Computed values

trigonal ordered In0.5Ga0.25Al0.25P in P3m1, No. 156, neutral Al on the In site (site 1 of 2), 32-atom cell, from the pure elements by r2SCAN -> energy of formation -0.85 eV